DFT results

Compound	Space group	Method	Remark	Energy of formation [eV per atom]
ZrPt4Pd	Cmcm, No. 63	LDA	doubtful: it includes the strain energy of another functional's geometry	-0.71
YAgSe2	P212121	PBEsol	-	-1.21